First-principles data

| compound | symmetry | case | method | remark | result |
|---|---|---|---|---|---|
| tetragonal CoSn2 intermetallic | I4/mcm | - | MS-B86bl | - | electronic density of states near the Fermi level (within about 0.4 eV) 0.514 states/eV per atom |
| trigonal ordered Sn0.25Ge0.75 | P3m1 | - | rev-vdW-DF2 | - | electronic density of states near the Fermi level (within about 0.4 eV) 0.190 states/eV per atom |
| Ba2YAg3Bi4 | P-4m2 | - | DFT-PBEsol | - | electronic density of states near the Fermi level (within about 0.4 eV) 0.442 states/eV per atom |
| cubic SrMgLaIn intermetallic | F-43m | - | DFT-PBEsol | - | electronic density of states near the Fermi level (within about 0.4 eV) 0.734 states/eV per atom |
| cubic manganese cadmium oxide (Mn7CdO12) | Im-3 | - | r²SCAN+rVV10 | - | electronic density of states near the Fermi level (within about 0.4 eV) 0.149 states/eV per atom; spin polarisation in the vicinity of the Fermi level 99.78 %; maximum local spin moment 3.539 Bohr magnetons |
| trigonal ordered Hf1.5Ti0.5BiP | P3m1 | - | rev-vdW-DF2 | - | electronic density of states near the Fermi level (within about 0.4 eV) 0.367 states/eV per atom |
| monoclinic yttrium tantalum selenide (YTa7Se4) | C2/m | two dopants in close proximity | r²SCAN+D3(BJ) | - | electronic density of states near the Fermi level (within about 0.4 eV) 0.534 states/eV per atom; E(pair) − E(isolated defects) -0.265 eV |
| orthorhombic WMoIrRh intermetallic | Pmmm | - | r²SCAN+SOC | - | electronic density of states near the Fermi level (within about 0.4 eV) 0.523 states/eV per atom |
| trigonal Ta2Ru intermetallic | P-3m1 | Ti replacing Ta (Ti_Ta) (next to 5 Ru and 3 Ta), 1/24 substitution | DFT-r2SCAN | - | electronic density of states near the Fermi level (within about 0.4 eV) 0.433 states/eV per atom |
| Nb6AgHg3 | Amm2 | - | HISS | - | electronic density of states near the Fermi level (within about 0.4 eV) 0.373 states/eV per atom; enthalpy of mixing ΔH_mix from the I4/mmm end members Nb3Ag2 and Nb3Hg2 -23.46 meV/atom |
| hexagonal TiNi2Al intermetallic | P63/mmc | Tl replacing Al (Tl_Al), 1/8 substitution | DFT-PBEsol | - | electronic density of states near the Fermi level (within about 0.4 eV) 0.692 states/eV per atom |
| tetragonal ScIr2In intermetallic | P4/mmm | Au replacing Ir (Au_Ir), 1/16 substitution | DFT-r2SCAN | - | electronic density of states near the Fermi level (within about 0.4 eV) 0.270 states/eV per atom |
| tetragonal UOSe | P4/nmm | neutral Li interstitial (Li_i), 24 atoms/cell | rMS-RPBEl | - | electronic density of states near the Fermi level (within about 0.4 eV) 1.172 states/eV per atom; spin polarisation in the vicinity of the Fermi level 97.50 %; total spin magnetic moment of the cell 17 Bohr magnetons; maximum local spin moment 2.149 Bohr magnetons |
| tetragonal titanium tantalum carbide (Ti4TaC4) | I4/m | - | r²SCAN+SOC | - | electronic density of states near the Fermi level (within about 0.4 eV) 0.353 states/eV per atom |
| trigonal Hf3Ta2S3Se7 | P3m1 | As replacing S (As_S) (site 2 of 3), 1/9 substitution | HSE12 | - | electronic density of states near the Fermi level (within about 0.4 eV) 0.241 states/eV per atom |
| tetragonal lanthanum tin oxide (La3SnO2) | I4/mmm | N replacing O (N_O), 1/10 substitution | DFT-r2SCAN | - | electronic density of states near the Fermi level (within about 0.4 eV) 0.332 states/eV per atom |
| tetragonal HfPdZn4 intermetallic | P4/mmm | neutral antisite Pd on the Zn sublattice (Pd_Zn) (13-fold site), 24 atoms/cell | WC | - | electronic density of states near the Fermi level (within about 0.4 eV) 0.473 states/eV per atom |
| hexagonal ordered TiPdIn0.5Ga0.5 | P-6m2 | Zr replacing Ti (Zr_Ti), 1/12 substitution | DFT-HSE06 | - | electronic density of states near the Fermi level (within about 0.4 eV) 0.491 states/eV per atom |
| tetragonal Ta2VW3 intermetallic | P4/mmm | neutral W vacancy (Vac_W) (14-fold site), 24 atoms/cell | DFT-HSE06 | - | electronic density of states near the Fermi level (within about 0.4 eV) 0.733 states/eV per atom |
| cubic Cu3AsSe4 | P-43m | P replacing As (P_As), 1/8 substitution | r²SCAN+SOC | - | electronic density of states near the Fermi level (within about 0.4 eV) 0.406 states/eV per atom |
| Mg2Cu3Ge | P63/mmc | Cd substituting for Mg, 1 in 12 | DFT (LDA) | - | electronic density of states near the Fermi level (within about 0.4 eV) 0.206 states/eV per atom |
| tetragonal Ga5AlSn intermetallic | P4/mmm | neutral antisite Ga on the Sn sublattice (Ga_Sn), 28 atoms/cell | DFT-r2SCAN | - | electronic density of states near the Fermi level (within about 0.4 eV) 0.374 states/eV per atom |
| rhombohedral Zn6InGa8 intermetallic | R-3 | - | DFT-HSE06 | - | electronic density of states near the Fermi level (within about 0.4 eV) 0.291 states/eV per atom |
| IrRh2Al4 | Cmmm | - | DFT-PBEsol | - | electronic density of states near the Fermi level (within about 0.4 eV) 0.370 states/eV per atom; G_VRH 86.66 GPa; VRH Young's modulus 224.4 GPa; Hill-averaged Poisson ratio 0.294; longitudinal wave speed c_L in a polycrystal 6.023 km s⁻¹; transverse wave speed c_T in a polycrystalline solid 3.251 km s⁻¹ |
| Chevrel phase CaMo6S8 | - | Te replacing S (Te_S) (next to 1 Ca and 3 Mo), 1/16 substitution | SG4 | doubtful: the average over energy may be far from the value at the Fermi level itself, and can even change the other way | electronic density of states near the Fermi level (within about 0.4 eV) 0.487 states/eV per atom |
| Sc3Hf9Al23Ga | Cm | - | r²SCAN+SOC | - | electronic density of states near the Fermi level (within about 0.4 eV) 0.329 states/eV per atom |
| tetragonal strontium gold fluoride (SrAuF4) | I4/mcm | O replacing F (O_F), 1/16 substitution | HISS | - | electronic density of states near the Fermi level (within about 0.4 eV) 0.337 states/eV per atom |
| monoclinic palladium nickel germanide (Pd3Ni5Ge4) | Pm | Pt replacing Pd (Pt_Pd) (site 1 of 3), 1/6 substitution | r²SCAN+SOC | - | electronic density of states near the Fermi level (within about 0.4 eV) 0.478 states/eV per atom |
| tetragonal TiCo2Al5 intermetallic | I4/mmm | - | DFT (LDA) | - | electronic density of states near the Fermi level (within about 0.4 eV) 0.504 states/eV per atom |
| Zr2PbC MAX phase | - | neutral C vacancy (V_C), 32 atoms/cell | DFT (LDA) | - | electronic density of states near the Fermi level (within about 0.4 eV) 0.502 states/eV per atom |
| tetragonal magnesium lanthanum zinc silicide (MgLa2Zn4Si3) | P-4m2 | Ni replacing Zn (Ni_Zn) (site 3 of 3), Ni doping level: 25% | OFR2 | - | electronic density of states near the Fermi level (within about 0.4 eV) 0.359 states/eV per atom |
| hexagonal CaZn2 intermetallic | P63/mmc | - | r²SCAN+D3(BJ) | - | electronic density of states near the Fermi level (within about 0.4 eV) 0.415 states/eV per atom |